trigonal K6OSe2 (P-3m1) (shear strain of +3% between the [1-100] and [0001] directions) was studied in DFT-PBEsol, where its calculated Eg^dir equals 1.667 eV.